PBE0-D3(BJ) on r2SCAN+rVV10 geometries gives the reaction Ge-S + HBr → Ge-Br + H-S of one molecule with one Ge-S bond in a-GeS$_2$ (at one 2.35 Å bond picked for a low transition state, with the attacked Ge bonded to 2 S, and the leaving S to 2 Ge at an angle of 83° to the bond) (remark: not checked against measurements; a learned potential made the glass) a reactant complex energy with respect to the isolated molecule and the empty glass of -0.25 eV.
r2SCAN+rVV10 gives the reaction Hf-O + NH3 → Hf-NH2 + H-O of one molecule with one Hf-O bond in a-HfAl$_2$O$_5$ (at one 2.12 Å bond picked as typical, with the attacked Hf bonded to 6 O, and the leaving O to 2 Al and 1 Hf at angles of 117° and 132° to the bond) (remark: not checked against measurements; a learned potential made the glass; other bonds change too; the search is unsure in glasses with a metal) a reactant complex energy with respect to the isolated molecule and the empty glass of 0.35 eV.
r2SCAN+rVV10 predicts that the reaction Si-H + HCl → Si-Cl + H2 of one molecule with one Si-H bond in Si$_{46}$N$_{32}$C$_{26}$H$_{28}$ model of a-SiCN:H at 21 at% H (at one 1.49 Å bond picked as typical, with the attacked Si bonded to 1 H, 1 N and 2 C, and the leaving H to 1 Si) (remark: not checked against measurements; the glass is a bond-switching model; other bonds change too; this glass's gap and easiest reactions may be those of defects) has a reactant complex energy with respect to the isolated molecule and the empty glass of 0.71 eV.
rev-vdW-DF2 on r2SCAN+rVV10 geometries predicts that the reaction Si-C + HBr → Si-Br + H-C of one molecule with one Si-C bond in hydrogenated amorphous silicon carbide (SiC:H) with 42% H (modelled as Si40C44H60) (at one 1.89 Å bond picked for a low product, with the attacked Si bonded to 4 C, and the leaving C to 1 H and 3 Si at angles of 84°, 113° and 116° to the bond) (remark: not checked against measurements; the glass is a bond-switching model) has a reactant complex energy with respect to the isolated molecule and the empty glass of 0.33 eV.
r2SCAN+rVV10 predicts that the reaction B-N + H2S → B-SH + H-N of one molecule with one B-N bond in sp²-hybridized amorphous BN (at one 1.42 Å bond picked as typical, with the attacked B bonded to 3 N, and the leaving N to 3 B at angles of 102° and 115° to the bond) (remark: not checked against measurements; the glass is a bond-switching model) has a reactant complex energy with respect to the isolated molecule and the empty glass of 0.03 eV.
PBE0-D3(BJ) on r2SCAN+rVV10 geometries gives the reaction In-O + NH3 → In-NH2 + H-O of one molecule with one In-O bond in amorphous In2O3 (at one 2.21 Å bond picked for a low transition state, with the attacked In bonded to 5 O, and the leaving O to 4 In at angles of 86°, 94° and 146° to the bond) (remark: not checked against measurements; a learned potential made the glass; other bonds change too; the search is unsure in glasses with a metal; counted from a lower form of the glass) a reactant complex energy with respect to the isolated molecule and the empty glass of 0.19 eV.
r2SCAN on r2SCAN+rVV10 geometries predicts that the reaction Si-N + CH3OH → Si-OCH3 + H-N of one molecule with one Si-N bond in a-Si$_2$N$_2$O (at one 1.75 Å bond picked as typical, with the attacked Si bonded to 1 O and 3 N, and the leaving N to 3 Si at angles of 87° and 134° to the bond) (remark: not checked against measurements; a learned potential made the glass; other bonds change too) has a reactant complex energy with respect to the isolated molecule and the empty glass of -0.18 eV.
r2SCAN+rVV10 predicts that the reaction Al-O + H2 → Al-H + H-O of one molecule with one Al-O bond in a-Al$_3$O$_3$N (at one 1.79 Å bond picked as typical, with the attacked Al bonded to 2 O and 2 N, and the leaving O to 3 Al at angles of 119° and 139° to the bond) (remark: not checked against measurements; a learned potential made the glass; the search is unsure in glasses with a metal) has a reactant complex energy with respect to the isolated molecule and the empty glass of 1.09 eV.